HSE06 predicts that a neutral silver-site vacancy (VAg) (14-fold site) in Mg2Sc3Ag3 (C2/m, no. 12) (32-atom cell, from the pure elements) (remark: doubtful: it includes the strain energy of another functional's geometry) has a formation energy of 1.4 eV. PET-OMat-S (machine-learned potential) gives a neutral germanium-site vacancy (VGe) (next to 1 Si and 3 Sn) in Si7Ge2Sn5 (Cm, no. 8) (42-atom cell, from the pure elements) a formation energy of 1.3 eV. PBEsol+D3 gives a neutral Ga interstitial in GaBP2 (Pmc21) (32-atom cell, from the pure elements) (remark: doubtful: it includes the strain energy of another functional's geometry) a formation energy of 3.2 eV. HSE06 gives a neutral selenium-site vacancy (VSe) (site 1 of 4) in ordered Mg0.125Cd0.875Se0.5Te0.5 (P3m1, no. 156) (48-atom cell, from the pure elements) (remark: doubtful: it includes the strain energy of another functional's geometry) a formation energy of 3.2 eV. PET-OMat-S (machine-learned potential) gives a neutral Ni-on-Sb antisite (4-fold site) in Sr2Ni4SnSb3 (P-4m2) (30-atom cell, from the pure elements) a formation energy of 1.3 eV. r2SCAN gives a neutral fluorine-site vacancy (VF) (site 2 of 3) in PtInF6 (P-1, no. 2) (32-atom cell, from the pure elements) a formation energy of 2.4 eV. LAK predicts that a neutral Pt vacancy in Ir3Pt (P4/mmm) (48-atom cell, Ir-rich) (remark: doubtful: it includes the strain energy of another functional's geometry) has a formation energy of 0.7 eV. HSE06 predicts that a neutral niobium-site vacancy (VNb) (site 5 of 5) in Nb12PtSn3 (Pmmm, no. 47) (32-atom cell, from the pure elements) (remark: doubtful: it includes the strain energy of another functional's geometry) has a formation energy of 2.5 eV. MACE-MPA-0 (machine-learned potential) predicts that a neutral oxygen-site vacancy (VO) (site 3 of 7) in Al2GeSiO7 (Cc, no. 9) (44-atom cell, from the pure elements) has a formation energy of 6.6 eV. r²SCAN+D3(BJ)-ATM predicts that a neutral zirconium-site vacancy (VZr) in Ba2ZrGeO6 (Fm-3m, no. 225) (40-atom cell, from the pure elements) has a formation energy of 16.1 eV. PBEsol predicts that a neutral titanium-site vacancy (VTi) (site 1 of 2) in Ti4AlC2S (P-6m2, no. 187) (32-atom cell, from the pure elements) has a formation energy of 5.2 eV. vdW-DF-cx predicts that neutral interstitial carbon (C(i)) in Ti4AlSiC2 (P-6m2, no. 187) (32-atom cell, from the pure elements) (remark: doubtful: it includes the strain energy of another functional's geometry) has a formation energy of 1.1 eV. MACE-MPA-0 (machine-learned potential) gives a neutral oxygen-site vacancy (VO) (next to 2 Rh) in Ba4RhO6 (I4/mmm, no. 139) (33-atom cell, from the pure elements) a formation energy of 2.3 eV. vdW-DF2 predicts that a neutral Ga-on-Zn antisite in Mg3ZnGa4 (P-1) (32-atom cell, from the pure elements) (remark: doubtful: it includes the strain energy of another functional's geometry) has a formation energy of 0.4 eV. LDA predicts that a neutral iron antisite on the zirconium site (FeZr) in Zr3FeAl3Si2 (P31m, no. 157) (27-atom cell, from the pure elements) (remark: doubtful: it includes the strain energy of another functional's geometry) has a formation energy of 2.9 eV. HSE06 gives a neutral cobalt-site vacancy (VCo) in Y2RhCoC (P4/mmm, no. 123) (30-atom cell, from the pure elements) (remark: doubtful: it includes the strain energy of another functional's geometry) a formation energy of 2.5 eV. HSE06 gives a neutral zirconium-site vacancy (VZr) (site 1 of 3) in ordered Hf0.5Zr1.5TaN3 (Cm, no. 8) (36-atom cell, from the pure elements) (remark: doubtful: it includes the strain energy of another functional's geometry) a formation energy of 2.5 eV. r2SCAN gives a neutral N interstitial in VNi3Se4 (P-43m) (32-atom cell, from the pure elements) a formation energy of 1.0 eV. r2SCAN gives the neutral hydrogen interstitial (H(i)) in K2ThSnSe4 (P2/m, no. 10) (32-atom cell, from the pure elements) a formation energy of 1.8 eV. r²SCAN+SOC predicts that a neutral carbon-site vacancy (VC) (next to 6 Hf) in Hf5ZrC3N3 (Amm2, no. 38) (24-atom cell, from the pure elements) (remark: doubtful: it includes the strain energy of another functional's geometry) has a formation energy of 2.2 eV. OFR2 predicts that a neutral lanthanum antisite on the indium site (LaIn) (12-fold site) in LaCoIn5 (P4/mmm, no. 123) (28-atom cell, from the pure elements) (remark: doubtful: it includes the strain energy of another functional's geometry) has a formation energy of 0.9 eV. r²SCAN+rVV10 gives a neutral antimony antisite on the aluminum site (SbAl) (next to 1 As and 3 Sb) in ordered In0.25Al0.75As0.5Sb0.5 (R3m, no. 160) (32-atom cell, from the pure elements) (remark: doubtful) a formation energy of 2.4 eV. r²SCAN+D3(BJ)-ATM+SOC gives a neutral indium antisite on the scandium site (InSc) (site 2 of 2) in MgSc4In3 (Pmma, no. 51) (32-atom cell, from the pure elements) (remark: doubtful: it includes the strain energy of another functional's geometry) a formation energy of 0.7 eV. mBEEF predicts that a neutral tungsten-site vacancy (VW) in a sheet of TaWS3Se (36-atom cell, from the pure elements) (remark: doubtful: it includes the strain energy of another functional's geometry) has a formation energy of 5.1 eV. HSE06 gives a neutral F vacancy (site 1 of 6) in a sheet of CaSb2F12 (30-atom cell, from the pure elements) (remark: doubtful: it includes the strain energy of another functional's geometry) a formation energy of 3.8 eV. PET-MAD-S 1.6 (machine-learned potential) predicts that a neutral palladium-site vacancy (VPd) (next to 8 Pt and 4 Ru) in RuPt4Pd3 (I4/mmm, no. 139) (32-atom cell, from the pure elements) has a formation energy of 0.7 eV. r2SCAN predicts that a neutral silver antisite on the indium site (AgIn) (site 2 of 4) in Au3Ag5In4 (P3m1, no. 156) (48-atom cell, from the pure elements) has a formation energy of 0.0 eV. r2SCAN gives a neutral bismuth-site vacancy (VBi) in FeBiO4 (Cmmm, no. 65) (24-atom cell, from the pure elements) (remark: doubtful) a formation energy of 7.0 eV. LDA predicts that a neutral tungsten-site vacancy (VW) (next to 3 S and 3 Te) in ordered WS0.5Te1.5 (Pmn21, no. 31) (24-atom cell, from the pure elements) (remark: doubtful: it includes the strain energy of another functional's geometry) has a formation energy of 3.5 eV. r²SCAN+D3(BJ) gives a neutral zinc antisite on the cadmium site (ZnCd) (site 2 of 4) in ordered Mg0.125Cd0.5Zn0.375O (P3m1, no. 156) (48-atom cell, from the pure elements) (remark: doubtful: it includes the strain energy of another functional's geometry) a formation energy of -1.0 eV. HSE06 gives a neutral lead-site vacancy (VPb) (site 2 of 6) in ordered PbSe0.375Te0.625 (Pmm2, no. 25) (32-atom cell, from the pure elements) (remark: doubtful: it includes the strain energy of another functional's geometry) a formation energy of 2.4 eV. PBEsol gives a neutral germanium-site vacancy (VGe) in ordered Sn0.125Ge0.125Si0.75 (P3m1, no. 156) (32-atom cell, from the pure elements) a formation energy of 3.1 eV.